Simulation summary

| Compound | Symmetry | Case | Method | Theoretical E_P at the smallest direct gap [eV] |
|---|---|---|---|---|
| pyrochlore Y2Ti2O7 | - | gap: HSE06, wavelength: 589, thickness: 500 | DFT-r2SCAN | 1.78 |
| ScIn(BO3)2 | R-3 | gap: HSE06, wavelength: 589, thickness: 500 | DFT-r2SCAN | 1.96 |
| CaFe3Ti4O12 | Im-3 | gap: HSE06, wavelength: 589, thickness: 500 | r²SCAN+U | 0.00 |
| Y2CS | R-3m | gap: HSE06, wavelength: 589, thickness: 500 | DFT-r2SCAN | 1.03 |
| HgZn2Te3 | Cc | gap: HSE06, wavelength: 589, thickness: 500 | r²SCAN+rVV10 | 12.86 |
| GaAlS3 | Cc | gap: HSE06, wavelength: 589, thickness: 500 | DFT-r2SCAN | 1.39 |
| Zn8In8SbP7S8 | P1 | gap: HSE06, wavelength: 589, thickness: 500 | DFT-r2SCAN | 2.55 |
| Ag2Zn2Mo3O12 | P1 | gap: HSE06, wavelength: 589, thickness: 500 | r²SCAN+U | 0.02 |